Simulation summary

We ran rev-vdW-DF2 on the band of the bend of OH bonded to two Al and Ti (mixed with the bend of OH bonded to two Al; the 4th highest in wavenumber of 4 such; one mode per cell) at the reacting site after the step O-SiMe3* + TiCl4 → O-TiCl3* + SiMe3Cl (earlier: SiMe3(NMe2) binds at O-H and loses NMe2 as HNMe2) on hydroxylated alpha-Al2O3 (0001) carrying 15.3 × 10¹⁴ bridging OH/cm² (lateral cell size 1.4 nm²) (remark: such values missed their lab check in r2SCAN+rVV10; the product may have lower forms) and found that its harmonic wavenumber is 854 cm-1.
We ran optB88-vdW//rev-vdW-DF2 on the reaction RuO(chd)* → Ru(chd)* + O* on Ru(10-15) precovered with 11.8 O per nm² (1.35 nm² cell, chd: 1,3-cyclohexadiene) (remark: the same calculation in rev-vdW-DF2 missed its lab check on clean surfaces' barriers; the layer rearranges into a higher form than its reference, and a lower one may exist; an adsorbed state may be short-lived; the search may have missed a lower arrangement of the layer) and found that its activation barrier from the adsorbed reactant is 0.11 eV.
We ran PBEsol on the band of the bend of OH bonded to Al (mixed with the torsion of OH2 bonded to Al; Al-O stretch of OH bonded to Al; the lower in wavenumber of 2 such; 5 modes per cell) on AlN(0001) surface with 75% of the surface Al sites terminated by OH and 25% by H2O (lateral cell size 1.0 nm²) (remark: the slab has an unscreened polarization field) and found that its harmonic wavenumber (intensity-weighted mean) is 817 cm-1.
We ran HSE06 on r2SCAN geometries on a Zn atom (bonded to 4 O; 3.74 Å from the defect) at an O vacancy with one H 2.1 Å away (charge -1; as H on metal; the missing O was bonded to 3 In; the metals nearest to the vacant site are In at 1.8 Å, In at 2.1 Å, In at 2.5 Å, In at 3.7 Å and In at 3.7 Å) in amorphous 3:1:2 indium-gallium-zinc oxide (remark: such values missed their lab check; a learned potential made the glass; the structure isn't a minimum in HSE06; it may ionize in a larger cell; metals trap two of the electrons, and in HSE06 such forms are almost never as stable as charge +1) and found that its quadrupole coupling C_Q of ⁶⁷Zn is -31.6 MHz.
We ran HISS on an O vacancy holding one H in amorphous In-Ge oxide (In:Ge = 5:1) (12 sampled sites that can trap electrons, Fermi level at the conduction band minimum) (remark: a learned potential made the glass; not checked against measurements) and found that its share of sites whose stable charge is +1 is 100 %.
We ran r2SCAN on a Li interstitial (Li_{i}) in W in #223 (remark: not checked against measurements) and found that its solution energy (against bulk Li) is 5.42 eV.
When an O atom (bonded to 1 In and 2 Ga at 1.82 to 2.18 Å) in amorphous In-Ga-O with In:Ga = 1:5 (defect-free, melt-quenched sample 6) is calculated with LAK on r2SCAN geometries (remark: such values missed their lab check; a learned potential made the glass), the quadrupole coupling C_Q of ¹⁷O is 5.05 MHz.
We ran HSE06 on F on N's site next to Sn on Ga's site in wurtzite GaN in P63mc (in its lowest form at each charge) (remark: not checked against measurements) and found that its relaxation volume (charge +1, Fermi level at the valence band top) is 11.2 Å³, its relaxation volume (charge +1, Fermi level at the conduction band bottom) is 17.3 Å³, its slope of the formation energy with tensile biaxial strain in the (001) plane (charge +1, Fermi level at the valence band top) is -243 meV/%, its slope of the formation energy with tensile strain under uniaxial stress along [100] (charge +1, Fermi level at the valence band top, minimum over orientations) is -93 meV/% and its slope of the formation energy with tensile strain under uniaxial stress along [100] (charge +1, Fermi level at the valence band top, maximum over orientations) is -62 meV/%.